First-principles data

[DFT (PBEsol)] lanthanum yttriate (space group P3m1, no. 156), -3.6% biaxial strain in the (0001) plane: lattice parameter along the a axis = 3.643 Å, c lattice constant = 6.165 Å, density = 6.464 g/cc, ⟨d_NN⟩ = 2.286 Å, strain along the (0001) plane normal = 4.258 %
[PBE+D3(BJ)] Sn4S5Se3 (space group P3m1, no. 156), -1.5% biaxial strain in the (0001) plane: lattice parameter along the a axis = 3.674 Å, c lattice constant = 23.93 Å, density = 5.178 g/cc, ⟨d_NN⟩ = 2.619 Å, min. S–1NN distance = 2.583 Å, longest S–neighbour distance in the first coordination sphere = 2.589 Å